Simulation summary

Calculations on Mn3CuO4 (Fmmm) with SevenNet-l3i5 (machine-learned potential) (remark: doubtful: the cell and its end members may not have kept one structure) yield an enthalpy of mixing ΔH_mix from the P42/mmc end members CuO and MnO of -39.15 meV atom⁻¹.